Computed values

vdW-DF2 predicts that chalcopyrite ZnGeP2 (I-42d) (-1.5% biaxial strain in the (110) plane) has a hole mass (harmonic mean over directions) of 0.123 m_e, an energy relative to the unstrained cell of 4.734 meV/atom and a mean in-plane stress, positive in tension of -2.149 GPa. Experiment gives unstrained ZnGeP2 (I-42d) a hole mass of 0.5 m_e (260 to 430 K, transport).
optB88-vdW gives layered hexagonal MgMoN₂ a hole mass (harmonic mean over directions) of 0.436 m_e.
r²SCAN gives hexagonal Ba₂BiLi₂Sb (P6̄m2) (+1.5% shear, axes [0001] and [112̄0]) a hole mass (harmonic mean over directions) of 0.251 m_e, an energy relative to the unstrained cell of 0.636 meV/atom and a shear stress of 0.396 GPa.
rVV10 predicts that triclinic C₄H₅N₃O₂ (P1) ([010] axis strained uniaxially by +1%) has a hole mass (harmonic mean over directions) of 1.584 m_e, an energy relative to the unstrained cell of 0.106 meV/atom and a uniaxial stress, positive in tension of 0.354 GPa.
optB86b-vdW predicts that cubic F₆SnTi (Fm3̄m) has a hole mass (harmonic mean over directions) of 0.640 m_e.
TM predicts that wurtzite aluminium nitride has a hole mass (harmonic mean over directions) of 0.692 m_e.
AM05 predicts that K2AgCuTe2 (P-6m2) has a hole mass (harmonic mean over directions) of 0.167 m_e, a shear modulus (Hill average) of 18.67 GPa, a Young's modulus (Hill average) of 46.78 GPa, an elastic constant C11 of 90.71 GPa and an elastic constant C12 of 40.14 GPa.
LDA gives GaBN2 (P3m1) (-2% biaxial strain in the (0001) plane) a hole mass (harmonic mean over directions) of 0.733 m_e, an energy relative to the unstrained cell of 12.47 meV/atom and a mean in-plane stress, positive in tension of -12.30 GPa.
r²SCAN gives tetragonal Cu₂InNaSe₄Ti (P4̄2m) (remark: doubtful) a hole mass (harmonic mean over directions) of 0.832 m_e.
r²SCAN gives zinc-blende gallium mononitride ([110] axis strained uniaxially by -0.8%) a hole mass (harmonic mean over directions) of 0.428 m_e, an energy relative to the unstrained cell of 0.725 meV/atom and a uniaxial stress, positive in tension of -2.382 GPa. In the lab, unstrained GaN (wurtzite, P63mc) shows a hole mass of 0.8 m_e (approximate).
PBEsol predicts that Mg2AlNbO6 (Fm-3m) (remark: doubtful) has a hole mass (harmonic mean over directions) of 1.401 m_e.
SCAN predicts that triclinic HfLi₄Na₄O₈Ti (P1̄) (remark: doubtful) has a hole mass (harmonic mean over directions) of 1.370 m_e.